Computed values

We ran PBEsol, with the gap widened to HSE06's on cubic Hf3N4 in I-43d (carriers: electrons) and found that its electronic permittivity with the gap widened to HSE06's is 9.5 and its static permittivity with the gap widened to HSE06's is 39.0.
We ran r²SCAN+rVV10 on intermetallic PtIn in Pm-3m, cubic and found that its density is 14.74 g/cm³, its energy above competing phases is 122 meV/atom, its cohesive energy is 4.86 eV/atom and its states at Fermi level is 0.31 per eV per atom.
When molybdenum nitride (Mo2N) in I4_1/amd, tetragonal is calculated with r²SCAN, from the Fermi surface, the mean plasma frequency is 5.24 eV.
We ran DFT (r2SCAN) on HoYRu2B4 in Pmc21 and found that its spread of the superconducting gap over the Fermi surface in r2SCAN is 47 %, its coherence length without defects in r2SCAN is 5 nm, its London penetration depth without defects in r2SCAN is 138 nm, its product of λ and the phonons' mean square energy in r2SCAN is 1587 meV², its logarithmic mean energy of the phonons that couple in r2SCAN is 25.1 meV and its thermodynamic critical field at 0 K is 372 mT.